SnSi3Ge4 (space group R3m) was studied in GGA-PBEsol, where its density of states N(E) averaged over approximately EF ± 0.2 eV equals 0.061 states/eV per atom.
TiTa (space group P3m1) (at 1.5 GPa) was studied in GGA-PBEsol, where its density of states N(E) averaged over approximately EF ± 0.2 eV equals 1.435 states/eV per atom.
Nb₂SSe₃ (space group P3m1) was studied in LDA, where its density of states N(E) averaged over approximately EF ± 0.2 eV equals 0.927 states/eV per atom.
Within GGA-PBEsol, the cadmium tin arsenide CdSn₂As₂ (space group R3̄m) is found to have a density of states N(E) averaged over approximately EF ± 0.2 eV of 0.276 states/eV per atom.
the platinum palladium telluride PtPdTe₄ (space group C2/m) (+1.6% equibiaxial strain in (001)) was studied in GGA-PBE, where its density of states N(E) averaged over approximately EF ± 0.2 eV equals 0.458 states/eV per atom.
the hafnium platinum silicide HfPtSi₂ (space group Pmc2₁) was studied in TPSS, where its density of states N(E) averaged over approximately EF ± 0.2 eV equals 0.480 states/eV per atom.
Within GGA-PBE, the K-Hg compound KHg₂ (space group Imma) (+2.4% strain along the [100] axis, no transverse cell relaxation) is found to have a density of states N(E) averaged over approximately EF ± 0.2 eV of 0.520 states/eV per atom, an energy difference ΔE with respect to the unstrained lattice of 1.217 meV per atom and a σ (uniaxial, tension positive) of 0.475 GPa.
NbO2 (space group I41/amd) (-1.5% biaxial strain in the (001) plane) was studied in GGA-PBE, where its density of states N(E) averaged over approximately EF ± 0.2 eV equals 0.236 states/eV per atom, its energy difference ΔE with respect to the unstrained lattice equals 12.22 meV per atom and its average of the two in-plane principal stresses (tension taken as positive) equals -11.09 GPa.